Computed values

formula, symmetry, case, functional, remark, result
digallium tritelluride, Imm2, valence-band holes, r2SCAN + spin-orbit coupling, "The undoped crystal's own electrons and holes change the coefficient by 10 μV/K or more up to 10¹⁸ per cm³ at 600 K and up to 10¹⁹ at 900 K, and the second set's often at heavier doping and lower temperature too. Those values, of which some even have their sign reversed, hang on the gap, and on giving electrons and holes the same relaxation time. r2SCAN usually makes a gap too narrow. HSE06 gives these bands a gap of 0.92 eV", Seebeck coefficient at 300 K and a carrier concentration of 1e+18 cm⁻³ 544 μV K⁻¹; Seebeck coefficient at 300 K and a carrier concentration of 1e+19 cm⁻³ 346 μV K⁻¹; Seebeck coefficient at 300 K and a carrier concentration of 1e+20 cm⁻³ 152 μV K⁻¹; Seebeck coefficient at 300 K and a carrier concentration of 1e+21 cm⁻³ 24 μV K⁻¹
CsK2Ho(PO4)2, P-3m1, holes, hybrid DFT (HSE06), "The holes are so heavy that they may hop rather than move in bands, which the calculation assumes", Seebeck coefficient at 300 K and a carrier concentration of 1e+18 cm⁻³ 793 μV K⁻¹; Seebeck coefficient at 300 K and a carrier concentration of 1e+19 cm⁻³ 594 μV K⁻¹; Seebeck coefficient at 300 K and a carrier concentration of 1e+20 cm⁻³ 396 μV K⁻¹; Seebeck coefficient at 300 K and a carrier concentration of 1e+21 cm⁻³ 201 μV K⁻¹
AgAuCl4, C2/c, holes, HSE06 + spin-orbit coupling, -, Seebeck coefficient at 300 K and a carrier concentration of 1e+18 cm⁻³ 575 μV K⁻¹; Seebeck coefficient at 300 K and a carrier concentration of 1e+19 cm⁻³ 379 μV K⁻¹; Seebeck coefficient at 300 K and a carrier concentration of 1e+20 cm⁻³ 206 μV K⁻¹; Seebeck coefficient at 300 K and a carrier concentration of 1e+21 cm⁻³ 107 μV K⁻¹
MgAl10O16, R3m, electrons, r2SCAN + spin-orbit coupling, -, Seebeck coefficient at 300 K and a carrier concentration of 1e+18 cm⁻³ -378 μV K⁻¹; Seebeck coefficient at 300 K and a carrier concentration of 1e+19 cm⁻³ -190 μV K⁻¹; Seebeck coefficient at 300 K and a carrier concentration of 1e+20 cm⁻³ -57 μV K⁻¹
CaMg2P2, P-3m1, electrons in the conduction band, HSE06 + spin-orbit coupling, -, Seebeck coefficient at 300 K and a carrier concentration of 1e+18 cm⁻³ -545 μV K⁻¹; Seebeck coefficient at 300 K and a carrier concentration of 1e+19 cm⁻³ -348 μV K⁻¹; Seebeck coefficient at 300 K and a carrier concentration of 1e+20 cm⁻³ -164 μV K⁻¹; Seebeck coefficient at 300 K and a carrier concentration of 1e+21 cm⁻³ -41 μV K⁻¹
Lu3BiO3, C2/m, electrons in the conduction band, r2SCAN + spin-orbit coupling, "The undoped crystal's own electrons and holes change the coefficient by 10 μV/K or more up to 10¹⁹ per cm³ at 300 K, up to 10²⁰ at 600 K and up to 10²¹ at 900 K, and the second set's often at heavier doping and lower temperature too. Those values, of which some even have their sign reversed, hang on the gap, and on giving electrons and holes the same relaxation time. r2SCAN usually makes a gap too narrow. HSE06 gives these bands a gap of 0.48 eV", Seebeck coefficient at 300 K and a carrier concentration of 1e+18 cm⁻³ 288 μV K⁻¹; Seebeck coefficient at 300 K and a carrier concentration of 1e+19 cm⁻³ -435 μV K⁻¹; Seebeck coefficient at 300 K and a carrier concentration of 1e+20 cm⁻³ -305 μV K⁻¹; Seebeck coefficient at 300 K and a carrier concentration of 1e+21 cm⁻³ -106 μV K⁻¹
Ca2AlNbO6, P21/c, electrons in the conduction band, r2SCAN + spin-orbit coupling, -, Seebeck coefficient at 300 K and a carrier concentration of 1e+18 cm⁻³ -619 μV K⁻¹; Seebeck coefficient at 300 K and a carrier concentration of 1e+19 cm⁻³ -423 μV K⁻¹; Seebeck coefficient at 300 K and a carrier concentration of 1e+20 cm⁻³ -245 μV K⁻¹; Seebeck coefficient at 300 K and a carrier concentration of 1e+21 cm⁻³ -124 μV K⁻¹
CsAuS, Cmcm, holes, r2SCAN + spin-orbit coupling, -, Seebeck coefficient at 300 K and a carrier concentration of 1e+18 cm⁻³ 534 μV K⁻¹; Seebeck coefficient at 300 K and a carrier concentration of 1e+19 cm⁻³ 338 μV K⁻¹; Seebeck coefficient at 300 K and a carrier concentration of 1e+20 cm⁻³ 160 μV K⁻¹; Seebeck coefficient at 300 K and a carrier concentration of 1e+21 cm⁻³ 62 μV K⁻¹